First-principles data

Calculations on Pb$_{4}$CdS$_{3}$Se$_{2}$ [No. 139] (+2.4% [001] uniaxial strain, lateral dimensions fixed) with HSE06 hybrid DFT yield a calculated smallest direct gap of 1.146 eV, a strain-induced change in total energy of 2.856 meV/atom and a uniaxial normal stress (compression negative) of 1.276 GPa.